Computed values

Crystal  Space group  Case  Method  Remark  Highest phonon wavenumber at q = 0 (without LO–TO splitting) [cm⁻¹]
Co$_{3}$HfB  Pm$\bar{3}$m  -  MACE-MPA-0 (machine-learned potential)  without LO-TO splitting  631
Al$_{2}$Au$_{2}$S$_{2}$TeSe  P1  -  DFT-PBEsol  without LO-TO splitting  420
NbTaAs$_{4}$  Cm  -3% strain applied along the [001] axis  DFT-PBEsol  without LO-TO splitting  301
Zr$_{3}$MgN  Pmmm  -2.4% strain applied along the [100] axis  DFT-PBEsol  without LO-TO splitting  606
Ba$_{3}$SeTe$_{2}$  Immm  -  PET-MAD-S 1.6 (machine-learned potential)  without LO-TO splitting  112
Mo$_{2}$TaZr  Fm$\bar{3}$m  -  DFT-r2SCAN  without LO-TO splitting  225
ZnPI  Cmcm  -  r2SCAN+D3(BJ)  without LO-TO splitting  372
W2NbB2  P4/mbm  -  DFT-PBEsol  without LO-TO splitting  594
Al$_{2}$In$_{2}$AsP$_{3}$  P3m1  -  PET-OMAD-S (machine-learned potential)  without LO-TO splitting  424
SnMg$_{3}$O  Pm$\bar{3}$m  -  DFT-PBEsol  without LO-TO splitting  326
SrCa2SSe2  Immm  -  DFT-PBEsol  without LO-TO splitting  223
SrAlF6  Fm-3m  +3.6% biaxial strain in the (001) plane, other dimensions held  DFT-HSE06  without LO-TO splitting  568